First-principles data

(10-10)-oriented hexagonal Y3RhAl3Sn2 surface (P-62m), 18.6 Å thin film
functional: DFT-r2SCAN
mean distance to the nearest neighbour: 2.782 Å
distance between the film's outermost nuclei: 17.20 Å
shortest distance between two atoms: 2.615 Å

(10-10)-oriented hexagonal Sc3PtGa5 surface (P-62m), 17.2 Å thin film
functional: DFT-r2SCAN
mean distance to the nearest neighbour: 2.635 Å
distance between the film's outermost nuclei: 16.04 Å
shortest distance between two atoms: 2.546 Å

(110)-oriented monoclinic Mg13Mn surface (C2/m), 14.2 Å thin film
functional: DFT-r2SCAN
remark: not the ground state
mean distance to the nearest neighbour: 2.957 Å
distance between the film's outermost nuclei: 12.96 Å
shortest distance between two atoms: 2.867 Å

(111)-oriented cubic IrRh3 surface (Pm-3m), 8.8 Å thin film
functional: DFT-r2SCAN
mean distance to the nearest neighbour: 2.655 Å
distance between the film's outermost nuclei: 6.487 Å
shortest distance between two atoms: 2.651 Å

(010)-oriented orthorhombic U2CrN3 surface (Immm), 3.7 Å thin film
functional: DFT-PBEsol
mean distance to the nearest neighbour: 2.115 Å
distance between the film's outermost nuclei: 2.374 Å
shortest distance between two atoms: 2.054 Å

(0001)-oriented trigonal Co2Pt3Ni surface (P-3m1), 19.3 Å thin film
functional: DFT-r2SCAN
mean distance to the nearest neighbour: 2.576 Å
distance between the film's outermost nuclei: 17.26 Å
shortest distance between two atoms: 2.523 Å

(010)-oriented monoclinic Ca3Pd4Sn2 surface (C2/m), 4.5 Å thin film
functional: DFT-r2SCAN
mean distance to the nearest neighbour: 2.720 Å
distance between the film's outermost nuclei: 2.825 Å
shortest distance between two atoms: 2.623 Å

(100)-oriented tetragonal KNaLaNbO5 surface (P4/nmm), 5.8 Å thin film
functional: DFT-HSE06
mean distance to the nearest neighbour: 2.079 Å
distance between the film's outermost nuclei: 4.707 Å
shortest distance between two atoms: 1.813 Å

(010)-oriented orthorhombic SrMgAgAl2 surface (Imm2), 4.5 Å thin film
functional: DFT-r2SCAN
mean distance to the nearest neighbour: 2.767 Å
distance between the film's outermost nuclei: 3.916 Å
shortest distance between two atoms: 2.579 Å

Zr2BTe (P63/mmc), (11-20) surface, 5.4 Å film
functional: DFT-PBEsol
mean distance to the nearest neighbour: 2.478 Å
distance between the film's outermost nuclei: 4.265 Å
shortest distance between two atoms: 2.326 Å

(010)-oriented monoclinic BaTa2O6 surface (C2/m), 7.8 Å thin film
functional: DFT-HSE06
mean distance to the nearest neighbour: 1.939 Å
distance between the film's outermost nuclei: 6.380 Å
shortest distance between two atoms: 1.788 Å

TiZn3, slab cut parallel to the (0001) plane, thickness ~8 Å, Ag replacing the outermost Zn atoms
functional: DFT-PBEsol
mean distance to the nearest neighbour: 2.698 Å
height between the outermost atoms: 6.687 Å
distance from a replaced site to the nearest atom of the rest of the film: 2.771 Å

Mn3PtS8 (R-3m), sheet, 1 layer
functional: r2SCAN+rVV10
mean distance to the nearest neighbour: 2.348 Å
height between the outermost atoms: 2.627 Å
lattice constant a: 6.775 Å

(001)-oriented monoclinic Mn2Fe surface (C2/c), 7.8 Å thin film
functional: DFT-r2SCAN
mean distance to the nearest neighbour: 2.304 Å
distance between the film's outermost nuclei: 5.761 Å
shortest distance between two atoms: 2.292 Å

(11-20)-oriented rhombohedral InGaZnO4 surface (R3m), 6.6 Å thin film
functional: DFT-r2SCAN
mean distance to the nearest neighbour: 1.937 Å
distance between the film's outermost nuclei: 5.213 Å
shortest distance between two atoms: 1.851 Å

YRuZn2 (I4/mmm), (100) surface, 6.0 Å film
functional: DFT-r2SCAN
mean distance to the nearest neighbour: 2.726 Å
distance between the film's outermost nuclei: 4.597 Å
shortest distance between two atoms: 2.631 Å